DFT results

Within r2SCAN, Sc12Fe6Zn (space group Im-3, No. 204) is found to have a formation energy of 0.00 eV/atom.

Rb2CoBr2F2 (space group C2/m) was studied in r2SCAN+U+rVV10, where its formation energy equals -2.10 eV/atom.

Hf3NbB4 (space group Amm2) was studied in r2SCAN, where its formation energy equals -0.79 eV/atom.

Na2Al2ZrS6 (space group C2/m, No. 12) was studied in r2SCAN, where its formation energy equals -1.48 eV/atom.

RbRe3Br10 (space group C2/m, No. 12) was studied in r2SCAN+rVV10, where its formation energy equals -0.67 eV/atom.

Within r2SCAN, LuNi5Sn (space group Pnma, No. 62) is found to have a formation energy of -0.33 eV/atom.

Within r2SCAN, V4Mn5Al (space group P4/mmm, No. 123) is found to have a formation energy of -0.26 eV/atom.

Within r2SCAN, Hf4NbZn5 (space group P4/mmm, No. 123) is found to have a formation energy of -0.17 eV/atom.

Pd2Ga2Al (space group P-3m1) was studied in r2SCAN, where its formation energy equals -0.64 eV/atom.

Na2Mn2As2O (space group I4/mmm, No. 139) was studied in r2SCAN, where its formation energy equals -0.93 eV/atom.

Sr2Pt3CuGa4 (space group P-4m2) was studied in r2SCAN, where its formation energy equals -0.80 eV/atom.

Within r2SCAN+U, MgInNpCl6 (space group P-31c, No. 163) is found to have a formation energy of -1.97 eV/atom.

CaSnSe3 (space group R-3, No. 148) was studied in r2SCAN+rVV10, where its formation energy equals -1.09 eV/atom.

CaMgNiGe2 (space group I-4m2) was studied in r2SCAN, where its formation energy equals -0.45 eV/atom.

Within r2SCAN, Cu4(PO4)3 (space group P-1) is found to have a formation energy of -1.61 eV/atom.

Ti3V4Mo2 (space group C2/m, No. 12) was studied in r2SCAN, where its formation energy equals -0.04 eV/atom.